Simulation summary

amorphous 1:3:2 indium-gallium-zinc oxide, Ga atom (bonded to 4 O; 3.12 Å from the defect) at interstitial H (charge -1; as H on metal; nearest metals In at 1.9 Å, Ga at 1.9 Å, Zn at 2.0 Å, Ga at 3.1 Å and Ga at 3.3 Å) / DFT-r2SCAN (remark: such values missed their lab check; a learned potential made the glass; usually not the lowest form at this charge) / quadrupole coupling C_Q of ⁷¹Ga 15.0 MHz / field-gradient asymmetry η 0.70